WC predicts that rock-salt BaS in #225 (+1.5% biaxial strain in the (001) plane) has an orientationally averaged effective hole mass (harmonic average) of 0.538 m_e, an energy difference ΔE with respect to the unstrained lattice of 5.226 meV per atom and a half-trace of the in-plane stress tensor (compression negative) of 1.648 GPa.
PBEsol gives orthorhombic ordered Ta0.25Nb0.75N in #25 (+1.5% biaxial strain in the (001) plane) an a of 2.977 Å, a b-axis length of 5.809 Å, a cell parameter along the c axis of 5.031 Å, a ρ of 9.845 g/cm³, an average nearest-neighbor distance of 2.220 Å and a minimum first-shell distance around Ta of 2.211 Å.
vdW-DF-cx predicts that tetragonal Ge in #96 has a transverse acoustic velocity v_T in polycrystalline form of 2.943 km/s and a θ_D from elastic constants of 347.9 K. In the lab, Ge (cubic, Fd-3m) shows a transverse speed of sound of 3.207 km/s (0 K). In the lab, Ge (diamond structure, Fd-3m) shows a Debye temperature of 370 K (approximate value).
PET-OMat-S (machine-learned potential) predicts that monoclinic HfVNb2N4 in #10 has an atomic volume of 10.7 Å^3/atom.